Computed values

| Formula | Space group | Method | Result |
|---|---|---|---|
| intermetallic ZrPd14Au | P4/mmm, #123 | DFT-r2SCAN | Zr 4d PDOS per atom integrated over occupied states 2.7; occupied Zr 4d band centre relative to EF -3.22 eV; Pd 4d PDOS per atom integrated over occupied states 9.3; occupied Pd 4d band centre relative to EF -2.49 eV; Au 5d PDOS per atom integrated over occupied states 9.7; occupied Au 5d band centre relative to EF -4.18 eV |
| TiV2Se4 (titanium vanadium selenide) | C2/m, #12 | DFT-r2SCAN | Ti 3d PDOS per atom integrated over occupied states 2.7; VBM-referenced center of mass of the occupied Ti 3d partial DOS -2.83 eV; V 3d PDOS per atom integrated over occupied states 3.8; VBM-referenced center of mass of the occupied V 3d partial DOS -1.44 eV; Se 4p PDOS per atom integrated over occupied states 4.7; VBM-referenced center of mass of the occupied Se 4p partial DOS -3.53 eV |
| Rb2CaHgBr6 (rubidium calcium mercury bromide) | P21/c, #14 | r2SCAN+rVV10 | Rb 4p PDOS per atom integrated over occupied states 6.0; VBM-referenced center of mass of the occupied Rb 4p partial DOS -8.92 eV; Hg 5d PDOS per atom integrated over occupied states 10; VBM-referenced center of mass of the occupied Hg 5d partial DOS -5.30 eV; Br 4p PDOS per atom integrated over occupied states 5.7; VBM-referenced center of mass of the occupied Br 4p partial DOS -1.03 eV |
| intermetallic Sr2Pt2Al | Immm, #71 | DFT-r2SCAN | Pt 5d PDOS per atom integrated over occupied states 9.3; occupied Pt 5d band centre relative to EF -3.31 eV; Al 3p PDOS per atom integrated over occupied states 2.5; occupied Al 3p band centre relative to EF -2.86 eV |
| Sr2ScRh4As3 (strontium scandium rhodium arsenide) | P-4m2, #115 | DFT-r2SCAN | As 4p PDOS per atom integrated over occupied states 3.8; occupied As 4p band centre relative to EF -4.11 eV |
| Hf5NbC5 (hafnium niobium carbide) | C2/m, #12 | DFT-r2SCAN | Hf 5d PDOS per atom integrated over occupied states 2.8; Nb 4d PDOS per atom integrated over occupied states 3.8; C 2p PDOS per atom integrated over occupied states 3.3; occupied C 2p band centre relative to EF -3.59 eV |
| intermetallic Ti3Ni2Ga4 | C2/m, #12 | DFT-r2SCAN | Ti 3d PDOS per atom integrated over occupied states 2.9; occupied Ti 3d band centre relative to EF -1.91 eV; Ni 3d PDOS per atom integrated over occupied states 8.8; occupied Ni 3d band centre relative to EF -2.33 eV; Ga 4s PDOS per atom integrated over occupied states 1.1; occupied Ga 4s band centre relative to EF -7.23 eV |
| TiAlGe (titanium aluminum germanide) | Cmcm, #63 | DFT-r2SCAN | Ge 4p PDOS per atom integrated over occupied states 2.8; occupied Ge 4p band centre relative to EF -3.81 eV |
| intermetallic CrFe5Ni6 | C2/m, #12 | DFT-r2SCAN | Cr 3d PDOS per atom integrated over occupied states 5.1; occupied Cr 3d band centre relative to EF -2.88 eV; Fe 3d PDOS per atom integrated over occupied states 6.7; occupied Fe 3d band centre relative to EF -3.22 eV; Ni 3d PDOS per atom integrated over occupied states 8.8; occupied Ni 3d band centre relative to EF -2.41 eV |
| C12H7Cl4NO2S | P-1 | r2SCAN+rVV10 | N 2p PDOS per atom integrated over occupied states 3.9; VBM-referenced center of mass of the occupied N 2p partial DOS -5.59 eV; S 3p PDOS per atom integrated over occupied states 1.5; VBM-referenced center of mass of the occupied S 3p partial DOS -7.81 eV; Cl 3p PDOS per atom integrated over occupied states 5.0; VBM-referenced center of mass of the occupied Cl 3p partial DOS -3.24 eV |
| Rb2AgPdF6 | Fm-3m | DFT-r2SCAN | Rb 4p PDOS per atom integrated over occupied states 6.0; occupied Rb 4p band centre relative to EF -9.94 eV; Ag 4d PDOS per atom integrated over occupied states 9.7; occupied Ag 4d band centre relative to EF -2.42 eV; Pd 4d PDOS per atom integrated over occupied states 8.1; occupied Pd 4d band centre relative to EF -3.05 eV |
| intermetallic Pt4Cu5Ag | Pmmm, #47 | DFT-r2SCAN | Pt 5d PDOS per atom integrated over occupied states 9.2; occupied Pt 5d band centre relative to EF -2.98 eV; Cu 3d PDOS per atom integrated over occupied states 9.7; occupied Cu 3d band centre relative to EF -2.34 eV; Ag 4d PDOS per atom integrated over occupied states 9.8; occupied Ag 4d band centre relative to EF -4.89 eV |
| Mn4Sb3Te | P-6m2 | DFT-r2SCAN | Mn 3d PDOS per atom integrated over occupied states 5.5; occupied Mn 3d band centre relative to EF -3.61 eV; Sb 5s PDOS per atom integrated over occupied states 1.8; occupied Sb 5s band centre relative to EF -9.71 eV; Sb 5p PDOS per atom integrated over occupied states 3.9; occupied Sb 5p band centre relative to EF -3.19 eV |
| K4Y3USe8 (potassium yttrium uranium selenide) | R-3m, #166 | r2SCAN+rVV10 | K 3p PDOS per atom integrated over occupied states 6.0; VBM-referenced center of mass of the occupied K 3p partial DOS -15.09 eV; Y 4d PDOS per atom integrated over occupied states 1.7; U 6d PDOS per atom integrated over occupied states 2.0; U 5f PDOS per atom integrated over occupied states 3.1; VBM-referenced center of mass of the occupied U 5f partial DOS -0.49 eV |
| Ca3Ir6P5 (calcium iridium phosphide) | Pmmn, #59 | DFT-r2SCAN | Ir 5d PDOS per atom integrated over occupied states 8.0; occupied Ir 5d band centre relative to EF -3.66 eV; P 3p PDOS per atom integrated over occupied states 3.7; occupied P 3p band centre relative to EF -5.36 eV |
| C12H14MgN4O10 | P-1, #2 | r2SCAN+rVV10 | C 2p PDOS per atom integrated over occupied states 2.4; VBM-referenced center of mass of the occupied C 2p partial DOS -5.18 eV; O 2p PDOS per atom integrated over occupied states 4.8; VBM-referenced center of mass of the occupied O 2p partial DOS -2.73 eV; N 2p PDOS per atom integrated over occupied states 3.7; VBM-referenced center of mass of the occupied N 2p partial DOS -6.10 eV |
| intermetallic Rh5In4Sn | P4/mmm, #123 | DFT-r2SCAN | Sn 5s PDOS per atom integrated over occupied states 1.2; occupied Sn 5s band centre relative to EF -8.91 eV; Sn 5p PDOS per atom integrated over occupied states 2.5; occupied Sn 5p band centre relative to EF -4.80 eV |
| CuAu3Ga2 | Pmmn | DFT-r2SCAN | Ga 4p PDOS per atom integrated over occupied states 2.3; occupied Ga 4p band centre relative to EF -4.30 eV |
| Ba3GaN3 | P63/m | DFT-r2SCAN | N 2p PDOS per atom integrated over occupied states 4.5; VBM-referenced center of mass of the occupied N 2p partial DOS -1.19 eV |
| BaPd6O12 | C2/m | DFT-r2SCAN | Ba 5p PDOS per atom integrated over occupied states 5.9; occupied Ba 5p band centre relative to EF -12.59 eV; Pd 4d PDOS per atom integrated over occupied states 8.0; occupied Pd 4d band centre relative to EF -4.60 eV; O 2p PDOS per atom integrated over occupied states 4.8; occupied O 2p band centre relative to EF -4.55 eV |
| Heusler Pd2MnSb | Fm-3m, #225 | DFT-r2SCAN | Pd 4d PDOS per atom integrated over occupied states 9.4; occupied Pd 4d band centre relative to EF -3.45 eV; Mn 3d PDOS per atom integrated over occupied states 5.5; occupied Mn 3d band centre relative to EF -3.58 eV; Sb 5s PDOS per atom integrated over occupied states 1.6; occupied Sb 5s band centre relative to EF -10.26 eV |
| intermetallic HfIr4Sn6 | I-42m, #121 | DFT-r2SCAN | Hf 5d PDOS per atom integrated over occupied states 2.7; occupied Hf 5d band centre relative to EF -2.89 eV; Ir 5d PDOS per atom integrated over occupied states 8.2; occupied Ir 5d band centre relative to EF -3.46 eV; Sn 5s PDOS per atom integrated over occupied states 1.4; occupied Sn 5s band centre relative to EF -8.39 eV |
| Ta2GaN (tantalum gallium nitride) | P63/mmc, #194 | DFT-r2SCAN | N 2p PDOS per atom integrated over occupied states 4.1; occupied N 2p band centre relative to EF -6.60 eV |
| intermetallic Sc8Fe2Pt | C2/m, #12 | DFT-r2SCAN | Sc 3d PDOS per atom integrated over occupied states 1.9; occupied Sc 3d band centre relative to EF -1.46 eV; Fe 3d PDOS per atom integrated over occupied states 6.9; occupied Fe 3d band centre relative to EF -2.02 eV; Pt 5d PDOS per atom integrated over occupied states 9.0; occupied Pt 5d band centre relative to EF -3.76 eV |
| C16H17NO3 | P-1 | r2SCAN+rVV10 | N 2p PDOS per atom integrated over occupied states 3.8; VBM-referenced center of mass of the occupied N 2p partial DOS -4.98 eV |
| Na2BiInCl6 | R3 | r2SCAN+rVV10 | Bi 6s PDOS per atom integrated over occupied states 2.0; VBM-referenced center of mass of the occupied Bi 6s partial DOS -9.71 eV; Bi 6p PDOS per atom integrated over occupied states 1.8; In 5s PDOS per atom integrated over occupied states 1.9; VBM-referenced center of mass of the occupied In 5s partial DOS -1.72 eV; In 5p PDOS per atom integrated over occupied states 0.7 |
| FeRuO4 (iron ruthenium oxide) | P21/c, #14 | r2SCAN+U | Fe 3d PDOS per atom integrated over occupied states 5.6; VBM-referenced center of mass of the occupied Fe 3d partial DOS -6.23 eV; Ru 4d PDOS per atom integrated over occupied states 5.6; VBM-referenced center of mass of the occupied Ru 4d partial DOS -4.46 eV; O 2p PDOS per atom integrated over occupied states 4.9; VBM-referenced center of mass of the occupied O 2p partial DOS -3.70 eV |
| intermetallic PdAgZn2 | P4/mmm, #123 | DFT-r2SCAN | Pd 4d PDOS per atom integrated over occupied states 9.6; occupied Pd 4d band centre relative to EF -3.31 eV; Ag 4d PDOS per atom integrated over occupied states 9.9; occupied Ag 4d band centre relative to EF -5.39 eV; Zn 3d PDOS per atom integrated over occupied states 10; occupied Zn 3d band centre relative to EF -7.64 eV |
| Sr2P2S6·10H2O | P-1, #2 | r2SCAN+rVV10 | H 1s PDOS per atom integrated over occupied states 0.4; VBM-referenced center of mass of the occupied H 1s partial DOS -7.81 eV; P 3p PDOS per atom integrated over occupied states 2.2; VBM-referenced center of mass of the occupied P 3p partial DOS -4.51 eV; O 2p PDOS per atom integrated over occupied states 5.0; VBM-referenced center of mass of the occupied O 2p partial DOS -4.99 eV |
| Hf2Pd2Au2InAl | P-4m2, #115 | DFT-r2SCAN | In 5s PDOS per atom integrated over occupied states 1.1; occupied In 5s band centre relative to EF -6.66 eV; In 5p PDOS per atom integrated over occupied states 2.6; occupied In 5p band centre relative to EF -3.50 eV; Al 3p PDOS per atom integrated over occupied states 2.5; occupied Al 3p band centre relative to EF -3.61 eV |
| CsMoO3(IO3) | Pna21 | DFT-r2SCAN | Cs 5p PDOS per atom integrated over occupied states 6.0; VBM-referenced center of mass of the occupied Cs 5p partial DOS -5.69 eV; Mo 4d PDOS per atom integrated over occupied states 3.4; VBM-referenced center of mass of the occupied Mo 4d partial DOS -3.87 eV; I 5p PDOS per atom integrated over occupied states 2.2; VBM-referenced center of mass of the occupied I 5p partial DOS -4.90 eV |
| AmS2O9 | P-1, #2 | DFT-r2SCAN | O 2p PDOS per atom integrated over occupied states 4.6; VBM-referenced center of mass of the occupied O 2p partial DOS -2.95 eV |